Simulation summary

rev-vdW-DF2 run on single Pd atom adsorbed on the bare (001) surface of W2N in the tetragonal β-Mo2N structure (remark: the same calculation in r2SCAN+rVV10 missed its lab check on barriers; the surface is metastable, as it has a lower form) finished: adatom migration barrier for hopping in the second most favourable direction = 1.435 eV